{"formula": "amorphous InGaZnO4 of low density (4.75 g/cm³)", "case": "In atom (bonded to 4 O; 2.91 Å from the defect) at interstitial H (charge -1; as a hydroxyl; nearest metals Zn at 2.4 Å, In at 2.6 Å, In at 2.6 Å, In at 2.9 Å and Zn at 3.2 Å)", "xc": "r²SCAN", "remark": "not checked against measurements; a learned potential made the glass; it may ionize in a larger cell; metals trap two of the electrons, and in HSE06 such forms are almost never as stable as charge +1; without the cell's charged background, about 0.2 eV higher per unit of positive charge; with the core hole its sign may differ", "initial-state chemical shift of the In 1s binding energy from its mean in the defect-free film [eV]": -0.22, "defect-induced initial-state shift in the In 1s binding energy of the same atom [eV]": -0.14}
{"formula": "amorphous multicomponent oxide with In, Ga and Zn cations in a mole ratio of 3:1:1", "case": "In atom (bonded to 5 O; 2.63 Å from the defect) at interstitial H (charge +1; as a hydroxyl; nearest metals Ga at 2.6 Å, In at 2.6 Å, In at 2.6 Å, In at 3.0 Å and Zn at 3.2 Å)", "xc": "r²SCAN", "remark": "not checked against measurements; a learned potential made the glass; without the cell's charged background, about 0.2 eV higher per unit of positive charge; with the core hole its sign may differ", "initial-state chemical shift of the In 1s binding energy from its mean in the defect-free film [eV]": 0.07, "defect-induced initial-state shift in the In 1s binding energy of the same atom [eV]": 0.06}
{"formula": "glassy In2O3", "case": "In atom (neighbours O at 2.08, 2.13, 2.15, 2.18 and 2.20 Å; nearest metal In at 3.25 Å; 2.57 Å from the defect) at interstitial H (charge +1; as a hydroxyl; nearest metals In at 2.6 Å, In at 2.6 Å, In at 2.7 Å, In at 3.1 Å and In at 3.3 Å)", "xc": "r²SCAN", "remark": "not checked against measurements; a learned potential made the glass; without the cell's charged background, about 0.2 eV higher per unit of positive charge; with the core hole its sign may differ", "initial-state chemical shift of the In 1s binding energy from its mean in the defect-free film [eV]": 0.14, "defect-induced initial-state shift in the In 1s binding energy of the same atom [eV]": 0.38}
{"formula": "indium zinc oxide (amorphous, 1 In per 2 Zn)", "case": "In atom (bonded to 6 O; 3.86 Å from the defect) at interstitial H (charge -1; as H on metal; nearest metals Zn at 1.5 Å, In at 2.2 Å, Zn at 2.5 Å, In at 2.6 Å and Zn at 2.8 Å)", "xc": "r²SCAN", "remark": "not checked against measurements; a learned potential made the glass; usually not the lowest form at this charge; includes a lasting rearrangement of the glass; without the cell's charged background, about 0.2 eV higher per unit of positive charge; with the core hole its sign may differ", "initial-state chemical shift of the In 1s binding energy from its mean in the defect-free film [eV]": 0.28, "defect-induced initial-state shift in the In 1s binding energy of the same atom [eV]": 0.12}
{"formula": "amorphous In-Ga-Zn oxide (In:Ga:Zn = 2:1:1)", "case": "In atom (neighbours O at 2.16, 2.16, 2.22 and 2.34 Å; H at 1.74 Å; nearest metal In at 3.15 Å; 1.74 Å from the defect) at an O vacancy holding one H (charge +1; as H on metal; the missing O was bonded to 1 In and 2 Ga; nearest metals In at 1.9 Å, Ga at 2.4 Å, Ga at 2.7 Å, Zn at 3.2 Å and Zn at 3.3 Å)", "xc": "r²SCAN", "remark": "not checked against measurements; a learned potential made the glass; without the cell's charged background, about 0.2 eV higher per unit of positive charge; with the core hole its sign may differ", "initial-state chemical shift of the In 1s binding energy from its mean in the defect-free film [eV]": 0.25, "defect-induced initial-state shift in the In 1s binding energy of the same atom [eV]": -0.04}
{"formula": "amorphous multicomponent oxide with In, Ga and Zn cations in a mole ratio of 10:1:1", "case": "In atom (neighbours O at 2.11, 2.12, 2.22, 2.35 and 2.37 Å; H at 1.94 Å; nearest metal In at 3.29 Å; 1.94 Å from the defect) at an O vacancy holding one H (charge +1; as H on metal; the missing O was bonded to 3 In; nearest metals In at 1.9 Å, In at 2.2 Å, In at 2.8 Å, In at 3.3 Å and In at 3.6 Å)", "xc": "r²SCAN", "remark": "not checked against measurements; a learned potential made the glass; without the cell's charged background, about 0.2 eV higher per unit of positive charge; with the core hole its sign may differ", "initial-state chemical shift of the In 1s binding energy from its mean in the defect-free film [eV]": 0.40, "defect-induced initial-state shift in the In 1s binding energy of the same atom [eV]": 0.41}
{"formula": "indium gallium oxide (amorphous, 2 In per 1 Ga)", "case": "In atom (bonded to 5 O; 3.20 Å from the defect) at interstitial H (charge +1; as a hydroxyl; nearest metals Ga at 2.4 Å, In at 2.7 Å, Ga at 2.8 Å, Ga at 3.0 Å and In at 3.2 Å)", "xc": "r²SCAN", "remark": "not checked against measurements; a learned potential made the glass; without the cell's charged background, about 0.2 eV higher per unit of positive charge; with the core hole its sign may differ", "initial-state chemical shift of the In 1s binding energy from its mean in the defect-free film [eV]": 0.01, "defect-induced initial-state shift in the In 1s binding energy of the same atom [eV]": 0.02}
{"formula": "amorphous multicomponent oxide with In, Ga and Zn cations in a mole ratio of 3:1:2", "case": "In atom (bonded to 5 O and 1 H; to 6 O without the defect; 2.00 Å from the defect) at an O vacancy holding one H (charge -1; as H on metal; the missing O was bonded to 3 In; nearest metals In at 1.5 Å, In at 2.2 Å, Ga at 2.5 Å, In at 2.7 Å and In at 3.5 Å)", "xc": "r²SCAN", "remark": "not checked against measurements; a learned potential made the glass; it may ionize in a larger cell; metals trap two of the electrons, and in HSE06 such forms are almost never as stable as charge +1; includes a lasting rearrangement of the glass; without the cell's charged background, about 0.2 eV higher per unit of positive charge; with the core hole its sign may differ", "initial-state chemical shift of the In 1s binding energy from its mean in the defect-free film [eV]": -0.19, "defect-induced initial-state shift in the In 1s binding energy of the same atom [eV]": 0.47}
{"formula": "amorphous multicomponent oxide with In, Ga and Zn cations in a mole ratio of 4:2:3", "case": "In atom (bonded to 5 O; 3.35 Å from the defect) at an O vacancy (charge +2; the missing O was bonded to 1 In, 1 Ga and 1 Zn; nearest metals Zn at 2.2 Å, In at 2.2 Å, Ga at 2.3 Å, Zn at 3.3 Å and In at 3.4 Å)", "xc": "r²SCAN", "remark": "not checked against measurements; a learned potential made the glass; without the cell's charged background, about 0.2 eV higher per unit of positive charge; with the core hole its sign may differ", "initial-state chemical shift of the In 1s binding energy from its mean in the defect-free film [eV]": 0.01, "defect-induced initial-state shift in the In 1s binding energy of the same atom [eV]": -0.24}
{"formula": "indium zinc oxide (amorphous, 1 In per 1 Zn)", "case": "In atom (bonded to 5 O; to 6 O without the defect; 2.35 Å from the defect) at an O vacancy (charge +2; the missing O was bonded to 4 In; nearest metals In at 2.3 Å, In at 2.3 Å, In at 2.3 Å, In at 2.5 Å and In at 3.3 Å)", "xc": "r²SCAN", "remark": "not checked against measurements; a learned potential made the glass; the structure isn't a minimum in HSE06; includes a lasting rearrangement of the glass; without the cell's charged background, about 0.2 eV higher per unit of positive charge; with the core hole its sign may differ", "initial-state chemical shift of the In 1s binding energy from its mean in the defect-free film [eV]": 0.23, "defect-induced initial-state shift in the In 1s binding energy of the same atom [eV]": 0.21}
{"formula": "amorphous In-Ga-Zn oxide (In:Ga:Zn = 4:1:1)", "case": "In atom (bonded to 5 O; 3.00 Å from the defect) at an O vacancy holding one H (charge -1; as H on metal; the missing O was bonded to 4 In; nearest metals Ga at 1.7 Å, In at 1.7 Å, In at 1.8 Å, In at 3.2 Å and Zn at 3.6 Å)", "xc": "r²SCAN", "remark": "not checked against measurements; a learned potential made the glass; it may ionize in a larger cell; metals trap two of the electrons, and in HSE06 such forms are almost never as stable as charge +1; without the cell's charged background, about 0.2 eV higher per unit of positive charge; with the core hole its sign may differ", "initial-state chemical shift of the In 1s binding energy from its mean in the defect-free film [eV]": 0.15, "defect-induced initial-state shift in the In 1s binding energy of the same atom [eV]": -0.24}
{"formula": "amorphous In-Ga oxide (In:Ga = 3:1)", "case": "In atom (bonded to 6 O; 3.07 Å from the defect) at an O vacancy (charge +2; the missing O was bonded to 4 In; nearest metals In at 2.4 Å, In at 2.5 Å, In at 2.6 Å, In at 3.1 Å and In at 3.2 Å)", "xc": "r²SCAN", "remark": "not checked against measurements; a learned potential made the glass; includes a lasting rearrangement of the glass; without the cell's charged background, about 0.2 eV higher per unit of positive charge; with the core hole its sign may differ", "initial-state chemical shift of the In 1s binding energy from its mean in the defect-free film [eV]": 0.15, "defect-induced initial-state shift in the In 1s binding energy of the same atom [eV]": -0.12}